Computed values

[r2SCAN] RbNTeO3F4 in P-1: E_above_hull = 0.0 meV per atom, atomisation energy per atom = 3.65 eV per atom, density = 3.72 g/cc, energy of formation including the spin-orbit interaction = -1.663 eV per atom
[HSE06] SmCsSe2 in R-3m (remark: 4f levels left out): theoretical band gap E_g = 2.55 eV
[r2SCAN] RhY2SrO6 in P21/c: theoretical band gap E_g = 0.37 eV
[r2SCAN+rVV10] C3H3BrN2 in P21/c: conduction-band effective mass along b = 1.8 mₑ, effective electron mass at 10° to the ab-plane normal = 3.7 mₑ, electron effective mass in a direction tilted 10 degrees from the a axis = 17 mₑ
[r2SCAN shifted to the HSE06 gap] Au2KFr in Amm2: theoretical absorption onset relative to the band gap = 0.23 eV, E_onset (direct absorption, α = 10/μm) = 0.95 eV, α_direct at λ = 589 nm = 29 per μm, maximum theoretical PV efficiency for a 0.5-micrometer-thick absorber (direct absorption only) = 0.1 %
[r2SCAN] IrLi2K2O4 in C2/m: volume magnetization μ_0M = 0.11 T
[r2SCAN shifted to the HSE06 gap] Li3RhNp2Se6 in C2/m: n_∞ = 3.03, high-frequency dielectric constant = 9.18, index of refraction n for 589 nm light = 2.61, Δn(λ → ∞) = 0.610, optical birefringence at 589 nm = 0.202, E_onset (direct absorption, α = 1/μm) = 1.28 eV
[r2SCAN] Al4Pd4La3 in I-43m: zz component of the La electric-field-gradient tensor in its principal axis system = -12.8 ×10²¹ V/m², EFG asymmetry parameter η at the La site = 0.00, magnitude of the La quadrupole coupling constant = 63.9 MHz, highest La NQR frequency = 13.7 MHz, zz component of the Pd electric-field-gradient tensor in its principal axis system = -6.74 ×10²¹ V/m², EFG asymmetry parameter η at the Pd site = 0.00
[r2SCAN+rVV10] ScGdH2Br4 in P-6m2: magnitude of the Sc quadrupole coupling constant = 8.71 MHz, highest Sc NQR frequency = 1.87 MHz
[r2SCAN] sodium chloride: ⟨q_Bader⟩(Na) = 0.88 e, ⟨q_Bader⟩(Cl) = -0.88 e
[r2SCAN] La2RhPd3Ge4 in P-4m2 (remark: metallic, and in good metals electrons carry most of the heat): B/G = 3.84, longitudinal acoustic velocity = 4.38 km s⁻¹, transverse elastic wave velocity v_t = 1.93 km s⁻¹, average sound velocity = 2.17 km s⁻¹, θ_Debye = 241 K, theoretical minimum κ_L = 0.64 W/m·K
[r2SCAN] Sn2In8Au in C2/m: C11 = 57.3 GPa, C12 = 38.7 GPa, C13 = 33.6 GPa, C22 = 69.0 GPa, C23 = 37.2 GPa, C33 = 50.6 GPa
[r2SCAN] Na3P4 in R-3c: E_above_hull = 44 meV per atom, atomisation energy per atom = 2.83 eV per atom, density = 1.95 g/cc
[r2SCAN] Pt4ScYSi2 in Amm2: formation energy per atom = -1.21 eV per atom
[r2SCAN+rVV10] NpLiKBr6 in P-31c: electron band mass = 47.00 mₑ
[r2SCAN+rVV10] Y2EuSe4 in Pnma: ⟨q_Bader⟩(Eu) = 1.49 e, ⟨q_Bader⟩(Y) = 1.96 e, ⟨q_Bader⟩(Se) = -1.35 e
[r2SCAN] Ti2FeIr2CuGa2 in P-4m2: shortest Ti–Fe distance = 2.60 Å, shortest Ti–Ir distance = 2.60 Å, shortest Fe–Ga distance = 2.61 Å, shortest Ir–Ga distance = 2.61 Å, shortest Cu–Ga distance = 2.62 Å
[r2SCAN] Ba2KIO6 in R-3: E_above_hull = 0.0 meV per atom, atomisation energy per atom = 4.26 eV per atom, density = 5.47 g/cc, energy of formation including the spin-orbit interaction = -1.930 eV per atom
[r2SCAN] Al3Au3Sr in Pmmn: formation energy per atom = -0.64 eV per atom
[r2SCAN+U shifted to the HSE06 gap] CuNi2Ti3P6O24 in P1: refractive index at 589 nm at 57° to the c axis = 1.78, refractive index at 589 nm for light polarized at 62° to b = 1.79, refractive index at 589 nm in a direction 25° from the a axis = 1.81
[r2SCAN] GaCo3La3 in Cmcm: n(Ga 4s) per atom summed over filled states = 1.2, occupied Ga 4s band center relative to the Fermi level = -6.68 eV, n(Ga 4p) per atom summed over filled states = 2.4, occupied Ga 4p band center relative to the Fermi level = -2.29 eV
[r2SCAN+U+rVV10] Mo2KO2Cl7 in C2/c: band gap pressure coefficient = -87.9 meV/GPa, theoretical ∂E_g/∂(ln V) = 1.22 eV, theoretical direct-gap volume deformation potential a_V = 1.24 eV, fractional change in magnetic moment per fractional change in volume = 0.04, B = 13.8 GPa
[r2SCAN+U] Al4NiZnO8 in R3m: electron band mass = 17.00 mₑ
[r2SCAN] MnMo4SiB2 in I4/mcm: C11 = 438 GPa, C12 = 172 GPa, C13 = 194 GPa, C33 = 394 GPa, C44 = 193 GPa, C66 = 146 GPa